| Compound | Case | Method | Remark | Result |
|---|---|---|---|---|
| a-InGaZnO4 at a low density of 4.75 g/cm³ | 96 O atoms, defect-free, melt-quenched sample 2 | DFT-r2SCAN | not checked against measurements; a learned potential made the glass | standard deviation of per-atom O 1s binding-energy shifts in the initial-state approximation 0.39 eV; most negative deviation of the initial-state oxygen 1s binding energy from its mean -0.77 eV; maximum initial-state O 1s binding-energy shift relative to the mean over these atoms 1.26 eV |
| amorphous Al2O3 film on bixbyite-phase In2O3(001) | mean line of the regular O atoms inside the bixbyite In2O3 in a stack | PBEsol on HSE06 geometries | one small model of the interface | site-to-site standard deviation of the initial-state O 1s binding energy shift 0.05 eV |
| Al2O3 on Al0.25Ga0.75N(0001) | mean line of the regular O atoms inside the amorphous Al2O3 in a stack | PBEsol on HSE06 geometries | one small model of the interface; the glass has partly ordered | site-to-site standard deviation of the initial-state O 1s binding energy shift 0.44 eV |
| SiO2/Si(001) interface at a compressive biaxial strain of 1.5% | mean line of the regular O atoms inside the amorphous SiO2 in a stack | PBEsol on HSE06 geometries | one small model of the interface | site-to-site standard deviation of the initial-state O 1s binding energy shift 0.15 eV |
| a-InGaZnO (In:Ga:Zn = 2:1:2) | 91 O atoms, defect-free, melt-quenched sample 4 | DFT-r2SCAN | not checked against measurements; a learned potential made the glass | standard deviation of per-atom O 1s binding-energy shifts in the initial-state approximation 0.34 eV; most negative deviation of the initial-state oxygen 1s binding energy from its mean -0.77 eV; maximum initial-state O 1s binding-energy shift relative to the mean over these atoms 0.84 eV |
| amorphous oxide of In and Ga in the atomic ratio 1:2 | 108 O atoms, defect-free, melt-quenched sample 2 | DFT-r2SCAN | not checked against measurements; a learned potential made the glass | standard deviation of per-atom O 1s binding-energy shifts in the initial-state approximation 0.35 eV; most negative deviation of the initial-state oxygen 1s binding energy from its mean -0.66 eV; maximum initial-state O 1s binding-energy shift relative to the mean over these atoms 0.82 eV |
| glassy In2O3 | 108 O atoms, defect-free, melt-quenched sample 1 | DFT-r2SCAN | not checked against measurements; a learned potential made the glass | standard deviation of per-atom O 1s binding-energy shifts in the initial-state approximation 0.27 eV; most negative deviation of the initial-state oxygen 1s binding energy from its mean -0.60 eV; maximum initial-state O 1s binding-energy shift relative to the mean over these atoms 0.79 eV |
| Al2O3 on the As-terminated (001) face of GaAs | mean line of the regular O atoms inside the amorphous Al2O3 in a stack | PBEsol on HSE06 geometries | one small model of the interface | site-to-site standard deviation of the initial-state O 1s binding energy shift 0.49 eV |
| amorphous SiO2 capped with amorphous HfO2 | mean line of the regular O atoms inside the amorphous HfO2 in a stack | PBEsol on HSE06 geometries | one small model of the interface | site-to-site standard deviation of the initial-state O 1s binding energy shift 0.28 eV |
| amorphous oxide of In and Zn in the atomic ratio 1:2 | 84 O atoms, defect-free, melt-quenched sample 1 | DFT-r2SCAN | not checked against measurements; a learned potential made the glass | standard deviation of per-atom O 1s binding-energy shifts in the initial-state approximation 0.29 eV; most negative deviation of the initial-state oxygen 1s binding energy from its mean -0.62 eV; maximum initial-state O 1s binding-energy shift relative to the mean over these atoms 0.64 eV |
| amorphous Al2O3/monolayer MoS2 stack | mean line of the regular O atoms inside the amorphous Al2O3 in a stack | PBEsol on HSE06+D3(BJ) geometries | one small model of the interface | site-to-site standard deviation of the initial-state O 1s binding energy shift 0.46 eV |
| amorphous SiO2 between TiN(001) electrodes with 1.7 more O per nm² | mean line of the regular O atoms 3 to 5.5 Å from the metal in the amorphous SiO2 in a stack | PBEsol on r²SCAN geometries | one small model of the interface | site-to-site standard deviation of the initial-state O 1s binding energy shift 0.20 eV |
| TaN(001)/a-Al2O3/TaN(001) stack with 4.8 extra O atoms per nm² | mean line of the regular O atoms 3 to 5.5 Å from the metal in the amorphous Al2O3 in a stack | PBEsol on r²SCAN geometries | one small model of the interface; the stack has a lower, rebuilt form | site-to-site standard deviation of the initial-state O 1s binding energy shift 0.50 eV |
| a-HfO2/a-SiO2 MIM structure (TiN(001) electrodes, added O dose of 1.7 × 10¹⁴ atoms/cm²) | mean line of the regular O atoms 3 to 5.5 Å from the metal in the amorphous SiO2 in a stack | PBEsol on r²SCAN geometries | one small model of the interface | site-to-site standard deviation of the initial-state O 1s binding energy shift 0.30 eV |
| amorphous SiO2/monolayer MoS2 stack | mean line of the regular O atoms inside the amorphous SiO2 in a stack | PBEsol on HSE06+D3(BJ) geometries | one small model of the interface | site-to-site standard deviation of the initial-state O 1s binding energy shift 0.13 eV |
| amorphous In-Zn oxide (In:Zn = 1:1) | 90 O atoms, defect-free, quenched sample 4 | DFT-r2SCAN | not checked against measurements; a learned potential made the glass | standard deviation of per-atom O 1s binding-energy shifts in the initial-state approximation 0.32 eV; most negative deviation of the initial-state oxygen 1s binding energy from its mean -0.99 eV; maximum initial-state O 1s binding-energy shift relative to the mean over these atoms 0.67 eV |
| amorphous In-Ga-Zn oxide (In:Ga:Zn = 5:1:6) | 90 O atoms, defect-free, quenched sample 4 | DFT-r2SCAN | not checked against measurements; a learned potential made the glass | standard deviation of per-atom O 1s binding-energy shifts in the initial-state approximation 0.29 eV; most negative deviation of the initial-state oxygen 1s binding energy from its mean -0.69 eV; maximum initial-state O 1s binding-energy shift relative to the mean over these atoms 1.01 eV |
| amorphous InGaZn4O7 capped with amorphous Al2O3 | mean line of the regular O atoms inside the amorphous InGaZn4O7 in a stack | PBEsol on HSE06 geometries | one small model of the interface | site-to-site standard deviation of the initial-state O 1s binding energy shift 0.35 eV |
| monoclinic-phase HfO2(010) capacitor with Mo(110) electrodes and 5.6 excess O atoms per nm² | mean line of the regular O atoms 3 to 5.5 Å from the metal in the monoclinic HfO2(010) in a stack | PBEsol on r²SCAN geometries | one small model of the interface | site-to-site standard deviation of the initial-state O 1s binding energy shift 0.30 eV |
| ZrO2/SiO2 gate stack on Si(001) | mean line of the regular O atoms inside the amorphous ZrO2 in a stack | PBEsol on HSE06 geometries | one small model of the interface | site-to-site standard deviation of the initial-state O 1s binding energy shift 0.20 eV |